DFT results

According to PBEsol, MgCd2ZnO4 (Pm) (-1.6% biaxial strain in the (100) plane) has an effective mass of electrons of 0.13 mₑ. At the rigid-ion Morse (force field) level, clinoenstatite (magnesium metasilicate) ([100] axis strained uniaxially by +3.6%) shows a strain energy of 7.195 meV atom⁻¹ and a σ (uniaxial, tension positive) of 6.037 GPa. At the r2SCAN level, AgNbS₃ (No. 146) (R3 configuration, 50% heteroatomic pairs) shows a ΔHf of -0.73 eV per atom. At the PBE level, ordered Ta₀.₅Nb₀.₅C (No. 174) ([0001] axis strained uniaxially by +1.5%) shows a near-Fermi-level density of states (DOS, window half-width ≈ 0.4 eV) of 0.556 states/eV per atom, a strain energy of 2.426 meV atom⁻¹ and a σ (uniaxial, tension positive) of 5.113 GPa. At the PBE+D3(BJ) level, In₃GaTe₂Se₂ (No. 8) ([100] axis strained uniaxially by -1.5%) (remark: doubtful: the gap is so narrow that the bands may be crossed or inverted) shows a calculated lowest direct bandgap of 0.160 eV. At the SevenNet-0 (machine-learned potential) level, ordered Hf₀.₇₅Zr₀.₂₅O₂ (No. 111) shows a cell volume per atom of 11.4 A^3/atom. At the PW91 level, ordered Cd₀.₅Zn₀.₅S (No. 156) (cell parameters taken from CdZnSe₂) shows a calculated energy band gap of 1.05 eV. According to GFN1-xTB (tight binding), WNb3Se7Te (P3m1) (remark: without LO-TO splitting) has a maximum zone-center phonon frequency (no LO-TO splitting) of 301 cm-1. According to LDA, Mn₃AlC (No. 221) has a net spin moment of 0.74 μB per atom. Experimentally, it has a saturation moment per atom of 0.756 μB. According to LDA, Y₂Ru₂GeSi (No. 31) has a near-Fermi-level density of states (DOS, window half-width ≈ 0.4 eV) of 0.685 states/eV per atom. At the MACE-MPA-0 (machine-learned potential) level, CaZnO₂ (No. 156) shows a cell volume per atom of 15.2 A^3/atom. At the PBEsol level, LaSbAl₂O₆ (No. 146) (cell parameters taken from LaSbRu₂O₆) shows a calculated energy band gap of 2.75 eV.